Computed values

r²SCAN with spin-orbit coupling predicts that K2PtBi2 in Cmcm has a bandgap computed using r2SCAN with SOC of 0.25 eV.

In the lab, CdI2 (phase not stated) shows a band gap of 3.1 eV (bulk). r²SCAN with spin-orbit coupling gives rhombohedral CdI2 (cadmium iodide) in R-3m, rhombohedral a bandgap computed using r2SCAN with SOC of 2.45 eV.

r²SCAN with spin-orbit coupling predicts that hexagonal Tl2ThF6 (thallium thorium fluoride) in P-62m, hexagonal has a bandgap computed using r2SCAN with SOC of 4.04 eV.

r²SCAN with spin-orbit coupling gives trigonal La2NiH6 (lanthanum nickel hydride) in P3m1, trigonal a bandgap computed using r2SCAN with SOC of 0.98 eV.